Simulation summary

We ran r2SCAN+rVV10 on an inhibitor layer of dichlorodimethylsilane (bound by SiMe2Cl2 → SiC2H6* + 2 Cl*) on bare W(110) (1.48 nm² cell, 0.7 molecules per nm²) (remark: its electronic state is in doubt) and found that its average Si-W bond length to the surface is 2.72 Å, its average C-W bond length to the surface is 2.58 Å, its mean qB of the largest adsorbed fragment of each molecule is -0.20 e and its shift in the slab cell's dipole moment on inhibitor coverage, relative to the uninhibited surface (positive end towards vacuum counted as positive) is 0.43 e Å.